Calculated properties

Calculations on the sulfur–vacancy pair (SC–VC) in cubic diamond (C) (charge -1, spin 1/2, about D3d symmetry, nucleus: C with 4 C at 1.54 to 1.55 Å, 3.18 Å from the atom with the most spin, mean of 6 alike) with DD-PBE0 on HSE06 geometries yield a ¹³C isotropic hyperfine parameter a_iso of 6.97 MHz, a dipolar ¹³C hyperfine coupling constant T (A∥ = a_iso + 2T) of 0.49 MHz and an atomic spin population (Voronoi partitioning) of 0.004 electrons.

Calculations on the aluminum-silicon pair (AlSi–SiC) in 4H-SiC (4H polytype, charge 0, spin 1/2, on the quasi-cubic site of C and the quasi-cubic site of Si, about C3v symmetry, nucleus: C with 4 Si at 1.92 to 1.93 Å, 4.9 Å from the atom with the most spin) with DD-PBE0 on HSE06 geometries yield a ¹³C isotropic hyperfine parameter a_iso of 12.6 MHz, a dipolar ¹³C hyperfine coupling constant T (A∥ = a_iso + 2T) of 0.21 MHz and an atomic spin population (Voronoi partitioning) of 0.002 electrons.